Compound  Symmetry  Theory  Remark  Result
2H-AlCuO2  -  r2SCAN  -  percent change in lattice parameter a per 1% change in volume 0.41; linear strain along c (%) per 1% increase in volume 0.18
Sr3ZnTa2O9  P-3m1  r2SCAN  -  percent change in lattice parameter a per 1% change in volume 0.34; linear strain along c (%) per 1% increase in volume 0.33
LaNiSi  I41md  r2SCAN  -  percent change in lattice parameter a per 1% change in volume 0.35; linear strain along c (%) per 1% increase in volume 0.30
PbSnTe2  P4/mmm  r²SCAN+rVV10  -  percent change in lattice parameter a per 1% change in volume 0.33; linear strain along c (%) per 1% increase in volume 0.34
sinhalite (AlMgBO4)  -  r2SCAN  -  percent change in lattice parameter a per 1% change in volume 0.47; percent change in lattice parameter b per 1% change in volume 0.30; linear strain along c (%) per 1% increase in volume 0.24
SrCo2P2O8  P-1, triclinic  r²SCAN+U  -  percent change in lattice parameter a per 1% change in volume 0.25; percent change in lattice parameter b per 1% change in volume 0.28; linear strain along c (%) per 1% increase in volume 0.37
BiBa2Sb2  Immm, orthorhombic  r²SCAN+rVV10  -  percent change in lattice parameter a per 1% change in volume 0.30; percent change in lattice parameter b per 1% change in volume 0.36; linear strain along c (%) per 1% increase in volume 0.34
ordered GeSe0.75S0.25  P-1, triclinic  r²SCAN+rVV10  -  percent change in lattice parameter a per 1% change in volume 0.33; percent change in lattice parameter b per 1% change in volume 0.34; linear strain along c (%) per 1% increase in volume 0.38
RhBaGe3  I4mm, tetragonal  r2SCAN  -  percent change in lattice parameter a per 1% change in volume 0.34; linear strain along c (%) per 1% increase in volume 0.32
BaSe2  C2/c, monoclinic  r²SCAN+rVV10  -  percent change in lattice parameter a per 1% change in volume 0.25; percent change in lattice parameter b per 1% change in volume 0.47; linear strain along c (%) per 1% increase in volume 0.39
Ba3MnO5  I4/mcm  r²SCAN+U  -  percent change in lattice parameter a per 1% change in volume 0.40; linear strain along c (%) per 1% increase in volume 0.20
MnBa2B6O12  R-3, rhombohedral  r²SCAN+U  -  percent change in lattice parameter a per 1% change in volume 0.16; linear strain along c (%) per 1% increase in volume 0.68
Chevrel-phase Mo6SrS8  -  r2SCAN  -  percent change in lattice parameter a per 1% change in volume 0.43; linear strain along c (%) per 1% increase in volume 0.14
GaZnPr  P63/mmc, hexagonal  r2SCAN  -  percent change in lattice parameter a per 1% change in volume 0.23; linear strain along c (%) per 1% increase in volume 0.55
perovskite NiGdO3  Pnma, orthorhombic  r²SCAN+U  In frozen waves, with the same functional and other k-points, the mode nearest to the one at 321i cm⁻¹ lies at 257i, so that frequency is doubtful  percent change in lattice parameter a per 1% change in volume 0.48; percent change in lattice parameter b per 1% change in volume 0.26; linear strain along c (%) per 1% increase in volume 0.26
Nb4NiSi  P4/mcc  r2SCAN  -  percent change in lattice parameter a per 1% change in volume 0.34; linear strain along c (%) per 1% increase in volume 0.31
Ir2PrGe2  P4/nmm, tetragonal  r2SCAN  -  percent change in lattice parameter a per 1% change in volume 0.35; linear strain along c (%) per 1% increase in volume 0.31
SrNi2Sb2  I4/mmm  r2SCAN  -  percent change in lattice parameter a per 1% change in volume 0.28; linear strain along c (%) per 1% increase in volume 0.44
Zn12Y  I4/mmm, tetragonal  r2SCAN  -  percent change in lattice parameter a per 1% change in volume 0.30; linear strain along c (%) per 1% increase in volume 0.40
Bi2MnTe4  R-3m  r²SCAN+rVV10  -  percent change in lattice parameter a per 1% change in volume 0.20; linear strain along c (%) per 1% increase in volume 0.60
Al2BaSb2O7  R32, rhombohedral  r2SCAN  -  percent change in lattice parameter a per 1% change in volume 0.23; linear strain along c (%) per 1% increase in volume 0.53
In6Ca2BaO12  P-6, hexagonal  r2SCAN  -  percent change in lattice parameter a per 1% change in volume 0.36; linear strain along c (%) per 1% increase in volume 0.28
ordered Hg0.5Cd0.5Se0.5S0.5  R3m, rhombohedral  r²SCAN+rVV10  -  percent change in lattice parameter a per 1% change in volume 0.34; linear strain along c (%) per 1% increase in volume 0.33
BeCN2  I-42d, tetragonal  r2SCAN  -  percent change in lattice parameter a per 1% change in volume 0.53; linear strain along c (%) per 1% increase in volume -0.05
BaGeOF4  Pbcm, orthorhombic  r2SCAN  -  percent change in lattice parameter a per 1% change in volume 0.59; percent change in lattice parameter b per 1% change in volume 0.21; linear strain along c (%) per 1% increase in volume 0.20
CrO3  Ama2  r²SCAN+rVV10  -  percent change in lattice parameter a per 1% change in volume 0.09; percent change in lattice parameter b per 1% change in volume 0.56; linear strain along c (%) per 1% increase in volume 0.36
DyNaS2  R-3m, rhombohedral  r2SCAN  -  percent change in lattice parameter a per 1% change in volume 0.25; linear strain along c (%) per 1% increase in volume 0.50
Sr2BaO3  P-3m1, trigonal  r2SCAN  -  percent change in lattice parameter a per 1% change in volume 0.35; linear strain along c (%) per 1% increase in volume 0.31
ZnMg2O3  P-3m1, trigonal  r2SCAN  -  percent change in lattice parameter a per 1% change in volume 0.34; linear strain along c (%) per 1% increase in volume 0.33
IrNiSr2O6  P1, triclinic  r²SCAN+U  -  percent change in lattice parameter a per 1% change in volume 0.36; percent change in lattice parameter b per 1% change in volume 0.33; linear strain along c (%) per 1% increase in volume 0.33
SnTi2  P63/mmc, hexagonal  r2SCAN  -  percent change in lattice parameter a per 1% change in volume 0.32; linear strain along c (%) per 1% increase in volume 0.36
ordered CuBSe0.5S1.5  C2, monoclinic  r2SCAN  -  percent change in lattice parameter a per 1% change in volume 0.33; percent change in lattice parameter b per 1% change in volume 0.35; linear strain along c (%) per 1% increase in volume 0.32